DFT results

compound & space group & theory & shear modulus [GPa] & Young's modulus [GPa] \\
\hline
Ga2GeTe & I-42d & r2SCAN+rVV10 & 34 & 84 \\
BaLa9As8SeS & Cm & r2SCAN+rVV10 & 42 & 105 \\
MgGa4As2S4 & I-42d & r2SCAN+rVV10 & 31 & 77 \\
Sc4Ta2C5 & P-3m1 & r²SCAN & 102 & 253 \\
Sr4PdO5 & I4/m & r2SCAN+rVV10 & 54 & 139 \\
MnCdZn14Ge16As24P8 & P1 & r²SCAN & 44 & 110 \\
TiAuGa2 & P4/mmm & r²SCAN & 51 & 136 \\
Ge2SiO6 & P42/mnm & r²SCAN & 171 & 423 \\
TiSi2As2SeS & Pnma & r²SCAN & 17 & 42 \\
SnP2O7 & P-1 & r2SCAN+rVV10 & 28 & 70 \\
LuZnBe(PO4)F4 & I-4m2 & r²SCAN & 51 & 136 \\
Sr3AsI3 & I4132 & r²SCAN & 13 & 32 \\
K2WO4 & C2/m & r²SCAN & 10 & 28 \\
TlScSiS4 & C2/m & r²SCAN & 13 & 34 \\
Sc2Ti2O5Se2 & I4/mmm & r²SCAN & 39 & 91 \\
NH4Cd2ClF4 & Pnma & r2SCAN+rVV10 & 20 & 53 \\
Cr2GeO5 & C2/c & r²SCAN & 114 & 289 \\
BaCu4Se3 & Cmcm & r²SCAN & 20 & 55 \\
CoAl3O6 & Cm & r²SCAN & 111 & 282 \\
Pt10As3Te17 & P-1 & r²SCAN & 29 & 73 \\
Pd3SbS5 & P212121 & r²SCAN & 29 & 75 \\
VRu2 & Pnma & r²SCAN & 121 & 319 \\
Sc4AlN3 & Cmcm & r²SCAN & 116 & 276 \\
Ba3Cu3Sc3InO12 & I222 & r2SCAN+U & 66 & 170 \\
Dy15SbO24 & R3 & r²SCAN & 63 & 165 \\
Sr12RuGe3H6O4 & Im-3 & r²SCAN & 41 & 98 \\
LiNO3 & R-3c & r²SCAN & 31 & 76 \\
Nd2Ni2Sn & Immm & r²SCAN & 26 & 71 \\
Ac6WO12 & R-3 & r²SCAN & 47 & 124 \\
thorite (ThSiO4) & - & r²SCAN & 61 & 164 \\
Sc5ZrN6 & C2/m & r²SCAN & 173 & 412 \\
Sr2OSe & Pmmn & r²SCAN & 30 & 76 \\